Relaxed structures from a DFT study of interstitial Cu near the interface of amorphous SiO2 on amorphous InGaZnO4

They can include metastable forms and reference structures, such as a clean host or a free molecule. Learned potentials proposed many of the starting structures, and made any amorphous part.

A periodic cell (CuGa20In20O150Si35Zn20, charge +4, net moment 1 μB), relaxed in r2SCAN:
246
Lattice="11 0 0 0 11 0 0 0 26.3236" pbc="T T T"
O 6.821 4.656 0.046
Si 8.944 10.047 0.002
O 4.563 10.445 0.064
O 9.471 0.6 0.174
O 6.586 2 0.417
O 4.545 3.888 0.491
O 1.504 7.551 0.497
O 1.85 10.822 0.464
Ga 6.112 0.26 0.693
Zn 8.592 2.279 0.679
O 2.303 2.515 0.746
Zn 0.337 5.82 0.719
In 5.255 5.904 0.883
O 9.417 6.15 0.985
O 6.293 7.73 1.254
O 9.383 9.219 1.286
In 8.323 7.562 1.925
Zn 3.013 3.932 2.034
Ga 1.233 8.45 2.129
O 9.044 3.235 2.25
O 1.058 4.697 2.219
In 2.114 1.023 2.278
O 6.217 10.743 2.436
Zn 4.989 9.144 2.637
O 4.369 5.382 2.714
O 2.999 8.363 2.815
Ga 10.733 3.518 2.88
O 0.987 10.111 3.033
O 0.402 1.836 3.134
O 0.11 7.355 3.109
O 6.056 2.79 3.174
O 3.699 10.872 3.201
O 3.151 2.541 3.484
Zn 7.913 2.447 3.575
Ga 5.649 4.476 3.779
O 8.177 8.455 3.789
Zn 7.564 10.26 3.844
O 7.111 5.595 3.939
Zn 3.836 6.927 3.892
In 5.167 1.122 4.028
Zn 0.864 5.771 4.043
Ga 2.49 9.815 4.128
O 8.673 0.79 4.266
O 5.272 8.168 4.357
O 10.465 4.374 4.557
In 10.755 0.557 4.662
In 10.037 8.094 4.758
O 2.523 6.068 4.974
Zn 6.931 7.324 5.035
Ga 2.696 2.189 5.245
O 1.883 0.516 5.332
O 6.305 10.836 5.282
In 8.504 4.853 5.387
O 4.863 4.522 5.455
O 7.385 3.071 5.594
O 2.759 8.96 5.693
O 10.688 9.768 5.706
O 4.385 1.823 5.931
O 8.727 6.857 5.896
Zn 5.186 9.288 6.032
O 0.291 6.928 6.071
O 1.962 3.514 6.337
Ga 3.281 4.941 6.343
In 7.999 1.152 6.392
O 10.216 1.753 6.366
Zn 10.955 3.566 6.442
Ga 1.99 7.47 6.492
Ga 5.733 3.448 6.744
O 6.34 7.895 7.015
In 2.117 10.433 7.23
O 9.517 4.688 7.317
O 3.148 6.389 7.456
Ga 10.077 6.559 7.481
O 8.293 10.444 7.51
Zn 10.15 9.734 7.58
O 4.339 10.111 7.596
Ga 4.595 0.93 7.722
O 6.227 1.779 7.658
O 6.656 4.841 7.697
O 4.083 3.857 7.907
Ga 7.63 8.789 7.981
O 1.615 8.588 8.148
O 2.811 1.224 8.202
O 9.333 8.065 8.299
Zn 10.409 1.581 8.398
Ga 2.447 3.006 8.441
Zn 5.709 6.575 8.391
O 8.56 2.172 8.525
O 0.401 10.931 8.458
Ga 8.036 3.988 8.629
O 0.457 6.077 8.729
O 0.6 3.188 8.757
In 2.33 6.933 9.389
Ga 6.897 1.434 9.465
O 4.39 7.625 9.512
O 5.097 0.687 9.741
Ga 10.825 4.639 9.655
O 6.924 9.09 9.667
Zn 4.894 4.106 9.825
In 4.829 9.587 9.81
O 8.991 4.915 9.932
Zn 0.942 9.604 9.937
O 6.667 3.249 10.011
O 3.176 3.021 10.239
O 6.29 6.07 10.419
O 3.51 5.54 10.567
O 2.848 10.095 10.727
O 10.347 10.351 10.793
In 3.11 1.101 10.917
O 7.71 0.694 10.97
O 1.374 8.011 11.046
In 8.422 9.569 11.011
Ga 7.959 5.881 11.181
O 0.564 4.978 11.32
Ga 4.786 6.738 11.305
O 9.818 2.551 11.398
Zn 2.4 4.255 11.52
O 8.957 7.351 11.669
Ga 10.59 0.908 11.798
O 1.282 1.611 11.937
In 7.804 2.689 11.862
O 4.783 8.513 12.037
In 0.159 6.917 12.346
O 5.725 2.618 12.517
Zn 10.624 3.865 12.62
O 7.661 4.689 12.57
In 2.696 8.955 12.732
O 7.591 9.456 12.933
O 3.602 1.108 13.021
O 4.559 5.747 13.065
O 9.904 0.046 13.337
O 2.452 4.168 13.448
O 2.186 6.88 13.351
Si 5.081 1.472 13.525
O 5.936 0.127 13.642
O 10.241 5.521 13.632
Zn 8.53 7.867 13.626
Ga 5.742 9.154 13.565
O 10.426 8.408 13.672
O 1.358 10.222 13.732
Zn 7.921 0.192 13.803
In 6.023 4.404 13.857
Si 3.096 5.63 13.888
In 1.859 2 13.967
O 8.203 2.101 13.997
O 10.834 2.686 14.123
Si 10.827 9.911 14.124
O 6.598 7.69 14.406
O 4.047 9.229 14.497
O 5.126 2.612 14.701
Si 9.444 2.571 14.971
Si 9.764 5.469 15.183
O 8.652 6.672 15.39
O 9.055 4.054 15.491
O 3.412 5.665 15.469
O 6.379 5.277 15.6
Si 7 6.731 15.673
O 10.319 10.067 15.665
O 2.21 2.004 15.917
O 0.034 5.678 16.126
Si 4.011 9.691 16.082
O 9.698 1.576 16.203
O 5.324 10.629 16.221
O 7.849 10.807 16.389
O 2.698 10.502 16.532
Si 9.458 0.034 16.635
O 4.359 3.724 16.988
Si 3.562 5.122 17.001
Si 2.442 1.003 17.146
O 6.652 7.413 17.08
O 4.22 8.449 17.07
Si 6.463 0.205 17.198
O 6.251 1.806 17.327
O 2.069 4.958 17.622
Si 0.554 5.536 17.644
Si 4.921 2.545 17.929
Si 5.238 7.5 17.891
O 3.746 1.432 18.028
O 4.447 6.098 17.953
O 1.177 1.003 18.149
O 0.538 7.042 18.244
O 9.855 10.795 18.165
O 10.548 4.591 18.504
O 6.418 10.545 18.669
Si 10.851 0.758 19.025
O 9.997 2.112 19.288
O 5.68 8.107 19.332
O 5.344 3.155 19.369
O 2.551 8.173 19.587
Si 1.116 7.425 19.692
Si 10.301 3.614 19.773
Si 5.81 9.65 19.868
O 4.289 10.029 20.301
O 0.231 0.063 20.424
O 3.099 3.995 20.408
O 1.331 6.041 20.49
O 0.118 8.412 20.502
Si 4.686 3.903 20.627
O 0.633 3.512 20.668
O 9.135 4.178 20.79
O 5.187 5.434 20.825
Si 3.276 8.898 20.848
Si 1.749 4.591 21.028
O 6.68 9.856 21.211
Si 0.548 9.759 21.307
O 4.015 7.741 21.734
O 2.117 9.635 21.71
O 5.002 3.087 21.986
Si 4.955 6.469 22.039
Si 8.843 3.976 22.361
O 6.449 6.947 22.419
O 7.58 3.017 22.596
O 1.853 4.765 22.628
O 10.734 9.874 22.697
Si 6.624 10.393 22.75
O 6.02 0.887 22.911
O 8.88 7.997 22.882
Si 6.099 2.485 22.987
O 10.184 3.435 23.119
O 8.499 5.394 23.199
O 8.195 10.536 23.182
O 4.291 5.653 23.316
Si 7.785 6.89 23.266
Si 9.364 9.461 23.397
O 5.809 9.394 23.71
Si 2.811 5.202 23.819
O 5.734 3.008 24.495
O 2.196 6.505 24.588
Si 10.515 3.456 24.7
O 2.801 3.868 24.782
O 3.021 1.097 24.919
O 7.452 7.018 24.875
O 2.719 9.208 25.012
O 9.67 9.436 25.009
O 0.656 2.272 25.084
O 10.912 4.906 25.309
Si 2.313 2.495 25.45
O 9.07 3.202 25.408
In 5.964 8.516 25.507
In 8.643 5.333 25.61
Si 2.634 7.675 25.603
Si 3.092 10.646 25.696
Cu 0.263 0.591 26.143
Si 5.872 3.338 26.06
O 4.184 7.339 26.052
O 7.311 10.128 26.148

A periodic cell (CuGa20In20O150Si35Zn20, charge +2, net moment 1 μB), relaxed in r2SCAN:
246
Lattice="11 0 0 0 11 0 0 0 26.3236" pbc="T T T"
Si 9.336 9.977 0.025
O 9.986 0.472 0.098
O 6.559 4.482 0.078
O 7.677 10.022 0.108
O 4.768 10.415 0.071
O 7.027 1.79 0.241
O 4.657 2.631 0.177
Zn 8.998 2.091 0.517
Zn 0.292 5.816 0.548
O 1.419 7.545 0.509
Ga 6.338 0.184 0.749
O 1.947 10.719 0.672
In 5.378 5.972 0.95
O 2.255 2.692 0.953
O 9.365 6.024 1.021
O 6.639 7.582 1.122
O 9.914 9.081 1.258
Ga 0.709 8.622 2.043
In 8.574 7.558 2.056
O 8.992 3.064 2.158
O 0.797 4.811 2.216
In 1.964 1.079 2.352
O 4.31 5.245 2.529
O 6.23 10.916 2.519
Zn 2.596 4.116 2.603
Ga 10.546 3.605 2.912
O 2.341 8.288 2.964
O 5.977 2.816 3.139
O 0.713 10.298 3.143
O 10.63 7.451 3.157
Zn 5.054 9.475 3.187
O 3.535 10.812 3.215
O 0.403 2.042 3.345
Zn 7.816 2.41 3.516
O 3.108 2.51 3.634
Zn 3.487 6.9 3.637
Ga 5.572 4.492 3.766
O 8.019 8.549 3.814
O 7.031 5.61 3.921
In 4.974 1.219 4.006
Zn 0.542 5.945 4.06
Ga 2.243 9.778 4.129
Zn 7.44 10.345 4.104
O 5.01 7.907 4.233
O 8.574 0.836 4.415
O 2.389 5.572 4.491
O 10.22 4.455 4.57
In 10.701 0.605 4.717
In 9.827 8.252 4.93
Zn 6.752 7.327 4.979
O 5.743 10.518 5.044
O 1.837 0.519 5.401
Ga 2.623 2.175 5.404
O 4.801 4.575 5.441
In 8.301 4.904 5.513
O 7.266 3.077 5.581
O 2.706 8.971 5.715
O 10.767 9.8 5.823
O 4.382 1.895 5.987
O 0.226 6.939 6.016
O 8.588 6.92 5.957
Ga 3.133 5.011 6.137
Zn 4.81 9.101 6.098
O 10.267 1.834 6.409
O 1.902 3.559 6.403
Zn 10.9 3.668 6.383
In 8.135 1.377 6.555
Ga 1.779 7.662 6.641
Ga 5.614 3.461 6.767
O 6.192 7.884 6.952
O 8.208 10.369 7.109
O 9.494 4.744 7.332
O 2.961 6.418 7.264
In 2.005 10.522 7.305
Ga 9.997 6.6 7.504
O 6.692 4.87 7.598
O 6.219 1.737 7.678
Zn 10.056 9.853 7.681
O 4.197 10.116 7.68
Ga 4.553 0.92 7.756
O 4.093 3.948 7.949
Ga 7.52 8.824 7.854
O 2.766 1.336 8.113
O 1.55 8.644 8.218
O 9.237 8.132 8.266
Zn 5.721 6.542 8.403
Zn 10.479 1.706 8.518
O 8.583 2.223 8.525
Ga 2.455 3.101 8.472
O 0.337 10.993 8.527
Ga 7.988 4.016 8.674
O 0.401 6.173 8.736
O 0.617 3.292 8.827
In 2.311 6.951 9.408
O 4.358 7.604 9.445
Ga 6.765 1.467 9.518
O 6.875 9.205 9.545
O 4.991 0.716 9.743
Ga 10.797 4.724 9.681
In 4.762 9.582 9.829
O 6.649 3.311 9.946
Zn 4.856 4.091 9.901
O 8.964 4.961 9.938
Zn 0.916 9.672 10.081
O 3.153 3.033 10.271
O 6.29 6.112 10.409
O 3.476 5.556 10.581
O 2.835 10.131 10.774
O 7.67 0.7 10.893
O 10.297 10.373 10.886
In 3.129 1.138 11.045
In 8.359 9.628 10.968
O 1.395 8.001 11.078
Ga 7.933 5.87 11.244
O 0.548 5.017 11.337
Ga 4.78 6.718 11.332
O 9.769 2.544 11.424
Zn 2.357 4.262 11.548
O 8.942 7.351 11.662
Ga 10.568 0.928 11.885
In 7.753 2.647 11.897
O 1.267 1.643 11.995
O 4.789 8.518 12
O 5.698 2.51 12.338
In 0.155 6.938 12.375
Zn 10.575 3.869 12.62
O 7.598 4.66 12.589
In 2.706 8.95 12.756
O 7.592 9.5 12.892
O 3.594 1.124 13.103
O 4.58 5.733 13.056
O 9.912 0.083 13.449
O 2.205 6.891 13.383
Si 5.111 1.55 13.545
O 2.461 4.191 13.474
Ga 5.768 9.207 13.535
O 10.221 5.534 13.638
Zn 8.519 7.902 13.585
O 5.931 0.148 13.661
O 10.415 8.419 13.7
O 1.366 10.196 13.742
Zn 7.903 0.206 13.886
In 5.964 4.243 13.925
Si 3.131 5.647 13.893
In 1.899 2.063 14.039
O 8.215 2.133 14.048
O 10.853 2.718 14.143
Si 10.841 9.914 14.16
O 6.613 7.725 14.37
O 4.08 9.22 14.491
O 5.116 2.551 14.784
Si 9.475 2.591 15.002
Si 9.771 5.501 15.196
O 8.654 6.691 15.401
O 3.469 5.683 15.468
O 9.112 4.073 15.557
O 6.382 5.301 15.568
Si 6.997 6.748 15.624
O 10.396 10.051 15.727
O 2.053 2.035 16.02
O 0.061 5.766 16.113
Si 4.048 9.693 16.07
O 9.739 1.581 16.229
O 5.393 10.568 16.263
O 7.905 10.799 16.392
O 2.748 10.541 16.479
Si 9.513 0.037 16.652
O 4.396 3.737 17.015
Si 3.624 5.13 16.992
O 6.647 7.457 17.027
O 4.191 8.449 17.076
Si 6.522 0.185 17.216
Si 2.458 1.004 17.163
O 6.312 1.78 17.366
O 2.124 4.979 17.593
Si 0.615 5.543 17.607
Si 4.967 2.537 17.904
Si 5.254 7.515 17.859
O 3.79 1.428 18.005
O 4.489 6.106 17.959
O 9.88 10.793 18.193
O 1.274 0.875 18.262
O 0.587 6.995 18.323
O 10.646 4.537 18.423
O 6.514 10.527 18.698
Si 10.897 0.717 19.066
O 10.096 2.103 19.293
O 5.713 8.091 19.311
O 5.376 3.148 19.357
O 2.599 8.183 19.586
Si 10.389 3.62 19.721
Si 1.191 7.392 19.751
Si 5.89 9.613 19.871
O 4.378 10.027 20.316
O 3.131 3.972 20.446
O 0.181 0.036 20.497
O 0.182 8.385 20.538
Si 4.721 3.883 20.617
O 9.182 4.244 20.628
O 1.452 6.066 20.637
O 0.67 3.562 20.696
O 5.214 5.416 20.838
Si 3.33 8.916 20.837
Si 1.816 4.579 21.13
O 6.768 9.729 21.223
Si 0.595 9.736 21.338
O 4.02 7.742 21.733
O 2.18 9.681 21.686
O 5.055 3.035 21.955
Si 4.985 6.486 22.022
O 7.687 2.847 22.241
Si 8.842 3.962 22.176
O 6.457 7.052 22.333
O 1.991 4.661 22.746
Si 6.741 10.305 22.747
O 6.105 0.79 22.782
Si 6.251 2.382 22.796
O 8.928 7.893 22.847
O 10.826 9.769 22.753
O 10.156 3.512 22.995
O 8.329 5.298 22.993
Si 7.78 6.815 23.17
O 8.306 10.447 23.194
O 4.386 5.687 23.335
Si 9.444 9.328 23.407
O 5.955 9.385 23.809
Si 2.94 5.208 23.912
O 6.102 2.937 24.317
Si 10.472 3.546 24.584
O 2.299 6.519 24.646
O 7.426 6.876 24.783
O 0.57 2.467 24.987
O 3.087 3.994 25.013
O 9.733 9.192 25.003
O 10.73 5.066 25.149
O 2.969 1.105 25.218
O 2.803 9.208 25.151
O 8.996 3.261 25.313
In 6.157 8.501 25.587
In 8.501 5.281 25.673
Si 2.652 7.668 25.73
Cu 0.795 0.888 25.844
Si 3.133 2.646 25.916
Si 6.115 2.979 25.906
Si 3.207 10.592 25.921
O 4.211 7.353 26.226

A periodic cell (CuGa20In20O150Si35Zn20, charge +2, net moment 1 μB), relaxed in r2SCAN:
246
Lattice="11 0 0 0 11 0 0 0 26.3236" pbc="T T T"
Si 9.338 9.979 0.044
O 6.563 4.463 0.12
O 9.913 0.486 0.155
O 7.676 9.98 0.169
O 4.745 10.265 0.227
O 6.935 1.764 0.311
O 4.568 2.752 0.278
Zn 8.924 2.098 0.511
O 2.04 2.435 0.64
Zn 0.329 5.784 0.555
O 1.47 7.513 0.562
O 1.991 10.736 0.677
Ga 6.329 0.119 0.8
In 5.4 5.949 1.004
O 9.406 6.012 1.051
O 6.655 7.566 1.149
O 9.978 9.072 1.24
In 8.624 7.588 2.014
Ga 0.84 8.664 2.023
O 8.999 3.114 2.132
O 0.857 4.788 2.228
In 2.026 1.155 2.352
O 4.357 5.348 2.642
O 6.115 10.788 2.558
Zn 4.667 9.387 2.737
O 2.675 8.481 2.841
Ga 10.57 3.604 2.895
Zn 2.62 4.367 2.926
O 5.986 2.813 3.129
O 0.757 10.276 3.14
O 10.819 7.497 3.167
O 0.394 2.019 3.313
O 3.543 10.962 3.329
Zn 7.844 2.426 3.494
O 3.084 2.619 3.601
Ga 5.603 4.478 3.805
Zn 3.587 7.038 3.836
O 8.102 8.538 3.777
O 7.026 5.637 3.95
Zn 7.393 10.285 3.999
In 5.082 1.204 4.089
Zn 0.535 5.944 4.135
Ga 2.253 9.874 4.176
O 8.568 0.804 4.311
O 5.094 8.178 4.261
O 10.234 4.457 4.556
O 2.43 5.686 4.561
In 10.662 0.612 4.7
In 9.884 8.256 4.904
Zn 6.791 7.378 4.961
O 6.088 10.825 5.337
O 1.798 0.545 5.407
Ga 2.6 2.198 5.357
O 4.788 4.586 5.456
In 8.307 4.91 5.511
O 7.249 3.091 5.552
O 2.675 8.967 5.69
O 10.717 9.832 5.84
O 8.623 6.931 5.928
O 4.326 1.915 5.978
O 0.242 6.941 6.03
Zn 4.977 9.272 6.034
Ga 3.146 4.993 6.244
O 10.159 1.826 6.374
O 1.859 3.571 6.359
Zn 10.862 3.629 6.4
In 7.986 1.279 6.457
Ga 1.789 7.676 6.66
Ga 5.604 3.488 6.779
O 6.23 7.922 6.95
O 9.476 4.746 7.328
O 2.969 6.449 7.3
In 2.003 10.534 7.31
O 8.223 10.439 7.364
Ga 10 6.596 7.501
O 6.666 4.893 7.607
O 4.198 10.132 7.623
O 6.161 1.815 7.671
Zn 10.074 9.849 7.726
Ga 4.54 0.936 7.754
O 4.017 3.982 7.922
Ga 7.541 8.82 7.907
O 2.763 1.334 8.143
O 1.538 8.661 8.227
O 9.254 8.115 8.277
Zn 5.714 6.59 8.406
O 0.35 0.023 8.533
Zn 10.39 1.682 8.463
O 8.513 2.217 8.488
Ga 2.414 3.088 8.491
Ga 7.964 4.017 8.667
O 0.403 6.155 8.732
O 0.573 3.271 8.799
In 2.296 6.958 9.423
Ga 6.8 1.477 9.483
O 4.343 7.617 9.456
O 6.86 9.117 9.603
O 5.014 0.703 9.721
Ga 10.78 4.711 9.676
In 4.765 9.586 9.831
O 6.628 3.316 9.948
Zn 4.846 4.114 9.912
O 8.948 4.96 9.931
Zn 0.919 9.691 10.089
O 3.148 3.04 10.269
O 6.264 6.099 10.414
O 3.465 5.563 10.59
O 2.837 10.137 10.772
O 7.657 0.697 10.89
O 10.285 10.375 10.877
In 3.131 1.143 11.042
In 8.349 9.631 10.984
O 1.385 8.011 11.086
Ga 7.915 5.865 11.242
O 0.536 5.011 11.329
Ga 4.768 6.723 11.346
O 9.746 2.548 11.417
Zn 2.347 4.265 11.555
O 8.927 7.343 11.668
Ga 10.554 0.934 11.87
In 7.727 2.642 11.894
O 1.257 1.644 11.983
O 4.772 8.519 12.016
O 5.675 2.51 12.344
In 0.139 6.937 12.371
Zn 10.554 3.868 12.613
O 7.58 4.656 12.589
In 2.694 8.951 12.769
O 7.581 9.498 12.908
O 3.578 1.121 13.104
O 4.564 5.733 13.068
O 9.899 0.086 13.435
O 2.188 6.888 13.39
O 2.445 4.189 13.478
Ga 5.754 9.207 13.548
Si 5.093 1.549 13.554
O 10.197 5.532 13.626
Zn 8.505 7.895 13.591
O 5.915 0.148 13.668
O 10.401 8.421 13.692
O 1.351 10.201 13.746
Zn 7.888 0.207 13.886
In 5.949 4.241 13.932
Si 3.114 5.644 13.903
In 1.877 2.056 14.033
O 8.197 2.13 14.045
O 10.836 2.716 14.136
Si 10.821 9.917 14.154
O 6.595 7.724 14.383
O 4.066 9.223 14.504
O 5.101 2.55 14.794
Si 9.458 2.587 14.996
Si 9.754 5.496 15.186
O 8.64 6.687 15.402
O 9.094 4.07 15.55
O 3.449 5.675 15.479
O 6.368 5.297 15.576
Si 6.982 6.744 15.634
O 10.361 10.049 15.717
O 2.046 2.034 16.013
O 0.055 5.755 16.089
Si 4.034 9.696 16.082
O 9.723 1.578 16.223
O 5.371 10.581 16.28
O 7.88 10.807 16.41
O 2.728 10.536 16.488
Si 9.49 0.036 16.653
O 4.372 3.739 17.043
Si 3.599 5.132 17.007
O 6.636 7.447 17.041
O 4.185 8.451 17.086
Si 6.5 0.192 17.239
Si 2.44 1.004 17.162
O 6.289 1.786 17.4
O 2.095 4.991 17.606
Si 0.585 5.557 17.594
Si 4.939 2.537 17.933
Si 5.242 7.513 17.871
O 3.766 1.425 18.016
O 4.467 6.108 17.971
O 9.867 10.79 18.191
O 1.251 0.884 18.254
O 0.548 7.024 18.279
O 10.598 4.567 18.41
O 6.493 10.525 18.718
Si 10.874 0.732 19.057
O 10.066 2.117 19.255
O 5.697 8.088 19.324
O 5.33 3.136 19.397
O 2.558 8.194 19.564
Si 10.342 3.633 19.697
Si 1.136 7.426 19.712
Si 5.86 9.611 19.888
O 4.343 10.02 20.312
O 0.16 0.077 20.499
O 3.1 4.048 20.453
O 0.131 8.431 20.488
Si 4.684 3.9 20.646
O 9.111 4.22 20.596
O 1.366 6.097 20.6
O 0.628 3.585 20.665
Si 3.287 8.913 20.825
O 5.236 5.416 20.861
Si 1.754 4.622 21.106
O 6.718 9.721 21.255
Si 0.555 9.759 21.322
O 3.97 7.728 21.714
O 2.138 9.675 21.675
O 4.972 3.055 22
Si 4.949 6.49 22.031
Si 8.772 3.98 22.151
O 7.597 2.891 22.281
O 6.389 7.093 22.41
O 1.9 4.724 22.72
O 10.782 9.778 22.731
O 6.051 0.801 22.768
Si 6.171 2.393 22.835
Si 6.7 10.324 22.77
O 8.289 5.333 22.942
O 8.873 7.929 22.857
O 10.092 3.546 22.962
Si 7.749 6.832 23.184
O 8.268 10.483 23.201
O 4.33 5.676 23.323
Si 9.405 9.363 23.407
Si 2.898 5.157 23.89
O 5.929 9.435 23.874
O 6.003 2.884 24.383
Si 10.402 3.491 24.548
O 2.29 6.42 24.736
O 0.427 2.313 24.822
O 7.44 6.856 24.811
O 3.056 3.851 24.864
O 9.706 9.223 24.998
O 3.266 0.999 25.122
O 10.709 4.98 25.191
O 2.82 9.145 25.17
O 8.914 3.241 25.282
In 6.163 8.464 25.604
In 8.509 5.262 25.712
Si 3.16 2.528 25.788
Si 2.685 7.613 25.758
Si 3.226 10.546 25.912
Si 6.047 2.975 25.972
Cu 0.736 1.088 26.116
O 4.245 7.299 26.236

A periodic cell (CuGa20In20O150Si35Zn20, charge +1), relaxed in r2SCAN:
246
Lattice="11 0 0 0 11 0 0 0 26.3236" pbc="T T T"
O 6.801 4.612 0.032
Si 9.034 10.057 0.007
O 4.636 10.334 -0.002
O 9.435 0.609 0.215
O 6.537 1.968 0.395
O 4.522 3.877 0.516
O 1.544 7.475 0.513
Zn 8.537 2.327 0.574
Ga 6.14 0.205 0.676
O 2.222 2.468 0.742
Zn 0.328 5.86 0.664
O 2.069 10.366 0.825
In 5.302 5.881 0.924
O 9.41 6.115 1.013
O 6.391 7.66 1.205
O 9.557 9.206 1.262
Cu 10.401 0.984 1.715
In 8.395 7.615 1.897
Zn 2.98 3.908 1.986
Ga 1.265 8.672 1.985
In 2.116 0.979 2.235
O 8.99 3.278 2.207
O 1.038 4.72 2.178
O 6.189 10.76 2.445
O 4.343 5.392 2.719
Zn 4.877 9.262 2.713
Ga 10.675 3.615 2.847
O 2.969 8.439 2.841
O 0.179 7.482 3.049
O 0.308 1.855 3.096
O 6.023 2.814 3.163
O 0.91 10.191 3.167
O 3.687 10.909 3.314
O 3.049 2.547 3.464
Zn 7.897 2.483 3.567
Ga 5.623 4.497 3.791
O 8.199 8.494 3.758
O 7.085 5.609 3.946
Zn 3.807 6.967 3.865
Zn 7.554 10.281 3.855
Zn 0.886 5.865 3.952
In 5.188 1.147 4.061
O 8.674 0.816 4.247
Ga 2.435 9.849 4.189
O 5.263 8.188 4.348
O 10.452 4.453 4.517
In 10.751 0.565 4.745
In 10.076 8.129 4.72
O 2.516 6.092 4.956
Zn 6.939 7.363 5.001
Ga 2.689 2.207 5.25
O 6.307 10.839 5.293
O 1.856 0.551 5.38
In 8.479 4.891 5.404
O 4.84 4.53 5.459
O 7.377 3.09 5.561
O 2.768 8.982 5.724
O 10.654 9.772 5.763
O 4.38 1.853 5.921
O 8.734 6.905 5.856
Zn 5.159 9.292 6.039
O 0.294 6.95 6.056
O 10.211 1.829 6.343
O 1.956 3.548 6.318
Ga 3.258 4.968 6.333
In 8.021 1.197 6.406
Zn 10.962 3.627 6.42
Ga 1.976 7.502 6.525
Ga 5.717 3.479 6.759
O 6.33 7.906 6.999
O 9.53 4.731 7.296
In 2.103 10.454 7.28
O 3.132 6.395 7.46
Ga 10.082 6.595 7.467
O 8.282 10.469 7.513
O 6.224 1.801 7.63
O 6.69 4.885 7.634
O 4.332 10.128 7.602
Ga 4.594 0.945 7.737
Zn 10.15 9.753 7.652
O 4.09 3.883 7.919
Ga 7.616 8.809 7.959
O 1.612 8.585 8.146
O 2.814 1.268 8.162
O 9.309 8.072 8.297
Zn 10.431 1.615 8.404
Zn 5.719 6.591 8.407
O 8.569 2.199 8.471
Ga 2.458 3.03 8.468
O 0.409 10.964 8.459
Ga 8.028 4.008 8.623
O 0.45 6.111 8.729
O 0.612 3.232 8.755
Ga 6.897 1.452 9.44
In 2.328 6.963 9.41
O 4.391 7.635 9.514
O 6.911 9.075 9.65
O 5.089 0.708 9.707
Ga 10.822 4.673 9.659
In 4.83 9.601 9.823
O 6.686 3.287 9.93
Zn 4.898 4.097 9.885
O 8.988 4.935 9.919
Zn 0.962 9.669 10.011
O 3.176 3.031 10.256
O 6.284 6.065 10.421
O 3.503 5.552 10.583
O 2.876 10.13 10.748
O 10.338 10.372 10.832
O 7.708 0.689 10.899
In 3.164 1.133 11.011
In 8.411 9.622 10.977
O 1.398 8.017 11.073
Ga 7.945 5.848 11.215
O 0.56 4.99 11.323
Ga 4.791 6.729 11.333
O 9.775 2.553 11.405
Zn 2.384 4.267 11.536
O 8.959 7.32 11.665
Ga 10.581 0.933 11.823
In 7.745 2.66 11.85
O 1.282 1.634 11.959
O 4.784 8.514 12.037
O 5.695 2.524 12.341
In 0.149 6.925 12.345
Zn 10.577 3.864 12.608
O 7.61 4.659 12.587
In 2.699 8.947 12.739
O 7.591 9.472 12.885
O 3.596 1.123 13.083
O 4.57 5.736 13.084
O 9.917 0.078 13.384
O 2.187 6.882 13.375
Si 5.108 1.551 13.54
O 2.456 4.182 13.465
Ga 5.754 9.208 13.546
O 5.926 0.144 13.631
O 10.222 5.525 13.631
Zn 8.51 7.878 13.584
O 10.409 8.412 13.673
O 1.36 10.192 13.744
Zn 7.904 0.209 13.765
In 5.959 4.237 13.907
Si 3.111 5.641 13.898
In 1.888 2.049 14
O 8.203 2.113 14.007
O 10.842 2.706 14.133
Si 10.824 9.911 14.126
O 6.598 7.748 14.409
O 4.052 9.227 14.498
O 5.112 2.545 14.786
Si 9.452 2.569 14.969
Si 9.738 5.473 15.176
O 8.628 6.669 15.391
O 9.065 4.049 15.518
O 3.395 5.678 15.488
O 6.345 5.298 15.56
Si 6.971 6.738 15.636
O 10.329 10.046 15.681
O 2.06 2.034 15.979
O 0.012 5.707 16.121
Si 4.016 9.712 16.067
O 9.701 1.567 16.207
O 5.337 10.628 16.231
O 7.856 10.795 16.428
O 2.7 10.53 16.498
Si 9.465 0.025 16.632
Si 3.55 5.14 17.015
Si 2.424 1.013 17.143
O 4.34 3.755 17.05
O 6.63 7.415 17.059
O 4.202 8.484 17.087
Si 6.466 0.211 17.206
O 6.276 1.808 17.37
O 2.05 4.978 17.632
Si 0.531 5.531 17.629
Si 4.921 2.542 17.915
Si 5.228 7.517 17.876
O 3.752 1.425 17.999
O 4.416 6.131 17.967
O 1.22 0.944 18.226
O 9.873 10.771 18.163
O 0.497 7.018 18.278
O 10.533 4.564 18.475
O 6.395 10.544 18.68
Si 10.856 0.727 19.037
O 9.998 2.085 19.268
O 5.682 8.099 19.329
O 5.322 3.11 19.389
O 2.529 8.141 19.593
Si 10.274 3.594 19.743
Si 1.092 7.397 19.716
Si 5.803 9.637 19.871
O 4.28 9.987 20.326
O 3.059 3.982 20.389
O 0.186 0.046 20.457
O 1.304 6.032 20.548
O 0.099 8.398 20.511
Si 4.643 3.862 20.625
O 0.591 3.51 20.663
O 9.072 4.152 20.712
O 5.161 5.388 20.828
Si 3.257 8.859 20.857
Si 1.72 4.564 21.05
O 6.683 9.854 21.204
Si 0.529 9.74 21.325
O 3.957 7.681 21.745
O 2.103 9.616 21.705
O 4.918 3.04 21.991
Si 4.917 6.418 22.045
Si 8.777 3.991 22.293
O 6.391 6.953 22.396
O 7.504 3.038 22.53
O 1.858 4.681 22.651
O 10.732 9.829 22.714
Si 6.646 10.39 22.748
O 8.811 8.029 22.824
O 6.004 0.871 22.902
Si 6.053 2.471 22.976
O 10.116 3.474 23.042
O 8.448 5.419 23.077
O 8.219 10.583 23.145
Si 7.746 6.897 23.218
O 4.291 5.568 23.313
Si 9.342 9.46 23.396
O 5.889 9.361 23.712
Si 2.843 5.038 23.856
O 5.706 2.988 24.485
Si 10.475 3.492 24.625
O 2.243 6.324 24.669
O 2.877 3.674 24.756
O 7.442 6.982 24.831
O 0.611 2.393 24.953
O 2.724 9.074 25.014
O 9.608 9.365 24.99
O 2.821 0.891 25.084
O 10.801 4.98 25.238
O 9.004 3.245 25.315
Si 2.164 2.367 25.44
In 5.984 8.505 25.533
In 8.618 5.353 25.611
Si 2.667 7.554 25.622
Si 3.041 10.454 25.842
Si 5.824 3.314 26.056
O 4.228 7.267 26.063
O 7.373 10.059 26.218
